First-principles data

4H-SiC in P6₃mc, no. 186, Zn_C center, 4H phase, C h-site, charge q = 0, 2 unpaired spins, defect density 1e20 cm⁻³, isotropic average by HSE06 (partly with r²SCAN force constants) + T-matrix and Boltzmann transport (remark: the same calculation in r2SCAN missed its lab check; leaves out scattering by the defect's spin or reorientation; may not be converged in the phonon mesh; from a small supercell, whose images affect the defect strongly) -> lattice thermal conductivity at 300 K (free paths limited by boundaries to 20 nm) 22.2 W/(m K), lattice thermal conductivity at 300 K (free paths limited by boundaries to 100 nm) 41.3 W/(m K), lattice thermal conductivity at 300 K (free paths limited by boundaries to 1000 nm) 63.3 W/(m K)